Crystal; Space group; Case; Theory; Exothermicity of the reaction with solid Li [eV per Li atom]; First-stage gravimetric Li uptake capacity [%]
Ga3Ag2Cl13; No. 8; species: Li; r2SCAN+rVV10; 4.34; 0.7